Simulation summary

According to PBE+D3(BJ), monoclinic PtVS₄ (C2/m) has a theoretical density of 5.982 g/cm3, a mean nearest-neighbour distance of 2.380 Å, an a-axis lattice constant of 11.82 Å, a cell length b of 3.402 Å, a c lattice constant of 5.991 Å and a β (conventional cell) of 120.4 deg. At the r2SCAN meta-GGA level, trigonal InSn₅Cu₃Au₃ (P3m1) shows a theoretical density of 9.974 g/cm3, a mean nearest-neighbour distance of 2.669 Å, an a-axis lattice constant of 4.234 Å, a c lattice constant of 15.98 Å and a mean distance between the indium site and the 6 closest atoms of 2.736 Å. At the DFT-LDA level, tetragonal LaYN₂ (P4/mmm) shows a theoretical density of 6.670 g/cm3, a mean nearest-neighbour distance of 2.515 Å, an a-axis lattice constant of 3.556 Å, a c lattice constant of 5.036 Å and a mean distance between the lanthanum site and the 6 closest atoms of 2.516 Å. At the PBE+D3(BJ) level, hexagonal HfSe₂ (hafnium diselenide) (P6₃/mmc) shows a theoretical density of 7.714 g/cm3, a mean nearest-neighbour distance of 2.687 Å, an a-axis lattice constant of 3.634 Å, a c lattice constant of 12.66 Å and a minimum Hf–neighbor distance d_min of 2.687 Å. In the lab, HfSe2 (P-3m1) shows a density of 7.46 g/cm³. According to DFT (PBEsol), spinel V₂LiO₄ (uniaxial strain ε = -4.5% along [001]) has a theoretical density of 4.310 g/cm3, a mean nearest-neighbour distance of 1.904 Å, a shortest V nearest-neighbour distance of 1.939 Å, a longest V bond length in the first coordination shell of 1.965 Å and an average lateral strain of 1.542 %. According to DFT (PBE), O3-potassium chromium disulfide has a theoretical density of 3.123 g/cm3, a mean nearest-neighbour distance of 2.623 Å, an a-axis lattice constant of 3.668 Å, a c lattice constant of 21.25 Å and a mean distance between the chromium site and the 6 closest atoms of 2.455 Å. In experiments on it, a = 3.62, c = 21.16 Å (F5_1). According to r2SCAN meta-GGA, monoclinic HfSi₃O₈ (P2/m) has a theoretical density of 6.081 g/cm3, a mean nearest-neighbour distance of 1.811 Å, an a-axis lattice constant of 4.323 Å, a cell length b of 2.808 Å, a c lattice constant of 8.789 Å and a β (conventional cell) of 90.24 deg. According to DFT (PBEsol), CoRh2Ni3Al6 (Pmm2) has a theoretical density of 6.833 g/cm3, a mean nearest-neighbour distance of 2.495 Å, an a-axis lattice constant of 2.869 Å, a cell length b of 5.741 Å, a c lattice constant of 8.892 Å and a mean distance between the cobalt site and the 14 closest atoms of 2.652 Å.